Compound, Symmetry, System, Method, Work function Φ [eV]
ScLaSb, "I4/mmm, #139", "(101) face, terminated by Sb over Sc", r²SCAN+rVV10, 3.93
Mo3W2V2, "C2/m, #12", "(010) face, terminated by Mo3W2V2 over Mo3W2V2", DFT-r2SCAN, 4.69
ZrHfO, "P21/c, #14", "(100) face, terminated by Hf over O", DFT-r2SCAN, 3.43
Mn3Ba2Sb2O2, "I4/mmm, #139", "(103) face, terminated by a half-occupied layer of MnO over BaMn", DFT-r2SCAN, 2.40
Ir5RhB4, "C2/m, #12", "(001) face, terminated by Ir over Ir and B", DFT-r2SCAN, 5.09
NiCaGe, "P4/nmm, #129", "(001) face, terminated by Ca over Ge", DFT-r2SCAN, 2.13
AuThSi, "P-6m2, #187", "(10-11) face, terminated by Si over Th", DFT-r2SCAN, 3.83
C15 V2Ta, -, "(311) face, terminated by V over Ta", DFT-r2SCAN, 3.96
Ruddlesden–Popper bilayer strontium ruthenate, "I4/mmm, #139", "(101) face, terminated by O over Sr and O", DFT-r2SCAN, 4.10
Ti2Se, "Pnnm, #58", "(100) face, terminated by Se over TiSe", DFT-r2SCAN, 3.88
hexagonal Sb2Te, P-3m1, "(01-11) surface, ending in Te over Sb", r²SCAN+rVV10, 4.28
MgZrNi2Bi2, I-42d, "(001) surface, ending in MgZrBi2 over 2 Ni", DFT-r2SCAN, 3.60
AuPtMg2Sr, "I4mm, #107", "(001) face, terminated by a half-occupied layer of Au over Sr", DFT-r2SCAN, 3.44
Zr21S8, "I4/m, #87", "(110) face, terminated by Zr over S", DFT-r2SCAN, 3.63
Ge5Si11, P1, "(001) surface, ending in Ge over Si, Ge and Ge", DFT-r2SCAN, 4.45
PtNi, "R-3m, #166", "(10-11) face, terminated by Ni over Pt", DFT-r2SCAN, 4.73